Computed values

With r2SCAN meta-GGA, we obtain for ReO$_2$ (Pbcn, #60) a shear modulus of 168 GPa and a Young's modulus of 423 GPa.
Calculations on SnP2S6 (R3) with r2SCAN+rVV10 yield a density of 3.04 g/cm³, an energy above competing phases of -48 meV/atom and a cohesive energy of 3.60 eV/atom.